Computed values

Task: estimate the DFT-PBE result for Au$_{6}$CdZrSe$_{6}$ [R3, rhombohedral].
Answer: bulk modulus 22 GPa

Q: What does DFT-PBEsol give for ZrSiGe2 [P-4m2]?
A: The density is 4.504 g/cm³, the mean distance to the nearest neighbour is 2.465 Å, the lattice constant a is 3.909 Å, the lattice constant c is 6.381 Å and the mean distance from the Zr site to its 4 nearest neighbours is 2.654 Å.